At the DFT (LDA) level, Ti8FeCoRh2 (I4/mmm) (remark: doubtful: it includes the strain energy of another functional's geometry) shows an energy of mixing from Ti4CoRh and Ti4FeRh in the P4/mmm structure of 1.192 meV/atom.